First-principles data

formula & space group & case & theory & remark & largest local magnetic moment on any atom [Bohr magnetons] & minimum atomic magnetic moment m_min (negative when opposite to the largest moment) [Bohr magnetons] & sum of local magnetic moments per 48-atom cell [Bohr magnetons] \\
\hline
Al3Ti & I4/mmm & free-standing 1.58 nm diameter [100] nanowire, D022 structure, 48 atoms per repeat, as Al36Ti12 & RPBE on rescaled r2SCAN geometries & functionals differ widely on its moments & 0.51 & -0.07 & 1.98 \\